| formula | space group | case | theory | remark | result |
|---|---|---|---|---|---|
| tetragonal strontium titanate | I4/mcm, No. 140 | Vac_Sr-H_i, charge 0, spin 1/2, about C1 symmetry, nucleus: H with 1 O at 0.97 Å, part of the defect, 3.6 Å from the atom with the most spin | r²SCAN on HSE06 geometries | this charge is never the stable one; some of the distortion may be the host's own | isotropic ¹H hyperfine coupling a 0.01 MHz; axial ¹H hyperfine coupling b (A∥ = a + 2b) 1.23 MHz; net spin on the atom (in its Voronoi cell) -0.001 electrons |
| beta-silicon nitride | - | Vac_N-H_i, charge +1, spin 1/2, on the N site with 3 Si at a mean 1.73 Å, about Cs symmetry, nucleus: H with 1 Si at 1.54 Å, part of the defect, 2.18 Å from the atom with the most spin | PBEsol on HSE06 geometries | this charge is never the stable one | isotropic ¹H hyperfine coupling a 80.4 MHz; axial ¹H hyperfine coupling b (A∥ = a + 2b) 20.7 MHz; net spin on the atom (in its Voronoi cell) 0.205 electrons |
| α-alumina | R-3c, No. 167 | Vac_Al-H_i, charge 0, spin 1, about C1 symmetry, nucleus: H with 1 O at 0.98 Å, part of the defect, 3.22 Å from the atom with the most spin | PBEsol on HSE06 geometries | the ground state is unsure | isotropic ¹H hyperfine coupling a -0.13 MHz; axial ¹H hyperfine coupling b (A∥ = a + 2b) 1.64 MHz; net spin on the atom (in its Voronoi cell) 0.003 electrons |
| diamond cubic silicon | - | Vac_Si-H_i, charge 0, spin 1/2, about Cs symmetry, nucleus: H with 1 Si at 1.49 Å, part of the defect, 2.85 Å from the atom with the most spin | r²SCAN on HSE06 geometries | - | isotropic ¹H hyperfine coupling a 2.22 MHz; axial ¹H hyperfine coupling b (A∥ = a + 2b) 3.81 MHz; net spin on the atom (in its Voronoi cell) 0.047 electrons |
| 4H-silicon carbide | - | Cl_C-H_i, 4H polytype, charge -1, spin 1/2, on the hexagonal site of C, about C1 symmetry, nucleus: H with 1 Si at 1.49 Å, part of the defect, 5.26 Å from the atom with the most spin | PBEsol on HSE06 geometries | - | isotropic ¹H hyperfine coupling a -0.22 MHz; axial ¹H hyperfine coupling b (A∥ = a + 2b) 0.23 MHz; net spin on the atom (in its Voronoi cell) 0.000 electrons |
| wurtzite AlN | P63mc | interstitial H next to interstitial N, charge -1, spin 1/2, about Cs symmetry, nucleus: H with 1 N at 1.01 Å, part of the defect, 2.81 Å from the atom with the most spin | DD-PBE0 on HSE06 geometries | this charge is never the stable one | isotropic ¹H hyperfine coupling a 75.1 MHz; axial ¹H hyperfine coupling b (A∥ = a + 2b) -7.49 MHz; net spin on the atom (in its Voronoi cell) 0.060 electrons |
| wurtzite zinc oxide | P63mc, No. 186 | Vac_Zn-H_i, charge 0, spin 1/2, about C1 symmetry, nucleus: H with 1 O at 0.98 Å, part of the defect, 2.83 Å from the atom with the most spin | DD-PBE0 on HSE06 geometries | - | isotropic ¹H hyperfine coupling a 0.10 MHz; axial ¹H hyperfine coupling b (A∥ = a + 2b) 3.14 MHz; net spin on the atom (in its Voronoi cell) 0.000 electrons |
| ordered Hf0.5Zr0.5O2 | Pc, No. 7 | Vac_O-H_i, polar orthorhombic phase, Hf and Zr in alternate (001) planes, charge -2, spin 1/2, on the O site with 1 Hf and 2 Zr at a mean 2.11 Å, about C1 symmetry, nucleus: H with 2 Zr at 1.99 to 2.10 Å and 1 Hf at 2.02 Å, part of the defect, 1.99 Å from the atom with the most spin | DD-PBE0 on HSE06 geometries | - | isotropic ¹H hyperfine coupling a -23.2 MHz; axial ¹H hyperfine coupling b (A∥ = a + 2b) 8.58 MHz; net spin on the atom (in its Voronoi cell) 0.118 electrons |
| wurtzite gallium nitride | - | Vac_Ga-H_i, charge 0, spin 1, about Cs symmetry, nucleus: H with 1 N at 1.03 Å, part of the defect, 2.73 Å from the atom with the most spin | PBEsol on HSE06 geometries | - | isotropic ¹H hyperfine coupling a 0.06 MHz; axial ¹H hyperfine coupling b (A∥ = a + 2b) -0.71 MHz; net spin on the atom (in its Voronoi cell) 0.009 electrons |
| InGaZnO4 (IGZO) | P2/m, No. 10 | Li_Zn-H_i, Ga and Zn ordered in rows, charge +1, spin 1/2, about C1 symmetry, nucleus: H with 1 O at 0.99 Å and 1 Li at 1.82 Å, part of the defect, 3.1 Å from the atom with the most spin | PBEsol on HSE06 geometries | - | isotropic ¹H hyperfine coupling a -0.20 MHz; axial ¹H hyperfine coupling b (A∥ = a + 2b) 1.17 MHz; net spin on the atom (in its Voronoi cell) 0.000 electrons |
| low quartz (silica) | - | Zr_Si-H_i, charge 0, spin 1/2, about C1 symmetry, nucleus: H with 1 O at 0.98 Å, part of the defect, 2.86 Å from the atom with the most spin | DD-PBE0 on HSE06 geometries | this charge is never the stable one | isotropic ¹H hyperfine coupling a 55.1 MHz; axial ¹H hyperfine coupling b (A∥ = a + 2b) 2.29 MHz; net spin on the atom (in its Voronoi cell) 0.021 electrons |
| monoclinic hafnium oxide | P21/c, No. 14 | N_O-H_i, charge +1, spin 1/2, on the O site with 3 Hf at a mean 2.08 Å, about C1 symmetry, nucleus: H with 1 N at 1.03 Å and 1 Hf at 2.47 Å, part of the defect, 1.03 Å from the atom with the most spin | r²SCAN on HSE06 geometries | this charge is never the stable one | isotropic ¹H hyperfine coupling a -46.5 MHz; axial ¹H hyperfine coupling b (A∥ = a + 2b) 24.3 MHz; net spin on the atom (in its Voronoi cell) 0.036 electrons |
| zincblende Si0.5Ge0.5 | - | H_i defect, an ordered alloy, charge 0, spin 1/2, about C3v symmetry, nucleus: H with 1 Si at 1.58 Å, part of the defect, 4.33 Å from the atom with the most spin | HSE06 | this charge is never the stable one; probably depends on the cell's size; sensitive to the k-mesh; rough, as it's sensitive to the k-mesh | isotropic ¹H hyperfine coupling a 111 MHz; axial ¹H hyperfine coupling b (A∥ = a + 2b) 0.04 MHz |
| monoclinic ZrO2 | P21/c | F on O's site next to interstitial H, charge +1, spin 1/2, on the O site with 3 Zr at a mean 2.09 Å, about C1 symmetry, nucleus: H with 1 O at 0.97 Å and 1 Zr at 2.48 Å, part of the defect, 2.58 Å from the atom with the most spin | PBEsol on HSE06 geometries | this charge is never the stable one | isotropic ¹H hyperfine coupling a 22.8 MHz; axial ¹H hyperfine coupling b (A∥ = a + 2b) 1.84 MHz; net spin on the atom (in its Voronoi cell) 0.014 electrons |
| rocksalt magnesium oxide | - | H_i-H_i, charge -1, spin 1/2, about D2h symmetry, nucleus: H with 1 H at 1.21 Å and 4 Mg at 1.76 to 2.04 Å, part of the defect and with the most spin, mean of 2 alike | r²SCAN on HSE06 geometries | this charge is never the stable one | isotropic ¹H hyperfine coupling a 631 MHz; axial ¹H hyperfine coupling b (A∥ = a + 2b) 3.47 MHz; net spin on the atom (in its Voronoi cell) 0.331 electrons |
| sinoite (disilicon dinitride oxide) | - | Vac_O-H_i, charge -2, spin 1/2, about C1 symmetry, nucleus: H with 1 Si at 1.56 Å, part of the defect, 1.56 Å from the atom with the most spin | HSE06 | - | isotropic ¹H hyperfine coupling a -20.2 MHz; axial ¹H hyperfine coupling b (A∥ = a + 2b) -3.58 MHz; net spin on the atom (in its Voronoi cell) 0.042 electrons; net s spin on the atom (in its PAW sphere) -0.005 electrons; net p spin on the atom (in its PAW sphere) 0.001 electrons |
| diamond (carbon) | - | Vac_C-H_i, charge -1, spin 1, about C3v symmetry, nucleus: H with 1 C at 1.07 Å, part of the defect, 1.95 Å from the atom with the most spin | HSE06 | - | isotropic ¹H hyperfine coupling a 0.90 MHz; axial ¹H hyperfine coupling b (A∥ = a + 2b) -0.68 MHz; net spin on the atom (in its Voronoi cell) 0.093 electrons; net p spin on the atom (in its PAW sphere) 0.002 electrons |